DFT results

The (001) face of IrRh2 intermetallic [No. 141] (17.1 Å thick layer) was studied in optB88-vdW, where its workfunction equals 5.27 eV. Bi_Se in a sheet of Th2S2SeH2 (site fraction 1/4) was studied in PBEsol, where its workfunction equals 6.55 eV. Within HSE06, the (101) face of Fe3Co2Pd intermetallic [No. 123] (10.4 Å thick layer) is found to have a workfunction of 4.14 eV. Within HSE06, the (10-10) face of titanium indium nitride Ti2InN [No. 194] (7.9 Å thick layer) is found to have a workfunction of 3.70 eV.